{"compound": "isolated slab with 6 metal-atom layers built from bulk ferroelectric Pca21 HfO2 in the (001) orientation", "system": "polar axis along c, 1×2 supercell (52 Å²) with 2 OH⁻ adsorbed on the positive surface and 2 H⁺ on the negative surface, 2 Sc substituting for Hf and 1 oxygen vacancy, dopants in the outermost cation layer of the negative polar surface", "method": "one-shot HSE06 on r2SCAN+rVV10 orbitals and geometries", "remark": "not checked against measurements", "solution energy (taking up bixbyite Sc2O3 and giving off monoclinic HfO2) [eV per Sc]": -0.255}